With DFT (r2SCAN), we obtain for Ra2ScIrO6 (#225) a ΔEf of -2.54 eV per atom. With DFT (r2SCAN), we obtain for CuSnAsS4 (#74) a ΔEf of -0.31 eV per atom. Calculations on Pd4Ge (#65) with DFT (r2SCAN) yield a ΔEf of -0.33 eV per atom. With DFT (r2SCAN), we obtain for BaGaSi (#187) a ΔEf of -0.56 eV per atom. Calculations on KNaRuO4 (#11) with DFT (r2SCAN) yield a ΔEf of -1.41 eV per atom. With DFT (r2SCAN), we obtain for Ca2HfRh4As3 (#115) a ΔEf of -0.93 eV per atom. Calculations on BaIn3Ga (#107) with DFT (r2SCAN) yield a ΔEf of -0.50 eV per atom. Calculations on ZrRh2Zn (#123) with DFT (r2SCAN) yield a ΔEf of -0.78 eV per atom. Calculations on GdY3Ni4 (Pm) with DFT (r2SCAN) yield a ΔEf of -0.36 eV per atom. With r²SCAN+rVV10, we obtain for TlCu2BrCl2 (#11) a ΔEf of -0.72 eV per atom. Calculations on K2H7P3O9 (#2) with DFT (r2SCAN) yield a ΔEf of -1.64 eV per atom. Calculations on BaSr7 (#225) with DFT (r2SCAN) yield a ΔEf of -0.01 eV per atom. Calculations on C15H22O3 (#1) with r²SCAN+rVV10 yield a ΔEf of -0.26 eV per atom. Calculations on NaBrF4 (#140) with DFT (r2SCAN) yield a ΔEf of -1.68 eV per atom. Calculations on Pb3(B3O7)(NO3) (#62) with DFT (r2SCAN) yield a ΔEf of -1.74 eV per atom. Calculations on Ba2Ag2Zn3 (#12) with DFT (r2SCAN) yield a ΔEf of -0.23 eV per atom. Calculations on Ba2Pd6AlP (#166) with DFT (r2SCAN) yield a ΔEf of -0.78 eV per atom. Calculations on V3FeRh2 (#65) with DFT (r2SCAN) yield a ΔEf of -0.22 eV per atom. Calculations on La3Ir7Ga2 (#166) with DFT (r2SCAN) yield a ΔEf of -0.77 eV per atom. Calculations on Rh6In2N (#225) with DFT (r2SCAN) yield a ΔEf of -0.22 eV per atom. Calculations on Ba6Co5O15 (#1) with r²SCAN+U yield a ΔEf of -2.08 eV per atom. Calculations on Mn2Ni3Pt3 (#47) with DFT (r2SCAN) yield a ΔEf of -0.41 eV per atom. Calculations on Ca2NiPt3Si4 (P-4m2) with DFT (r2SCAN) yield a ΔEf of -0.93 eV per atom. With DFT (r2SCAN), we obtain for CrCuAl2 (P4/mmm) a ΔEf of -0.19 eV per atom.